Simulation summary

With RPBE//rev-vdW-DF2, we obtain for the surface reaction Al(dmap)Cl2* -> AlCl2* + dmap* over the Al-terminated (100) surface of NiAl (dmap: 1-dimethylamino-2-propoxide) (remark: this method puts whole depositions too far uphill) a ΔE of reaction with adsorbates at infinite separation of 0.05 eV.